[r²SCAN] ZrSnO4 (I41/a): calculated band-gap energy = 3.93 eV
[HSE06] wurtzite HgSe (P63mc), (11-20) surface, 8.9 Å film: calculated band-gap energy = 1.54 eV [measured: bulk HgSe (F-43m): band gap = 0.0 eV (zero-gap material)]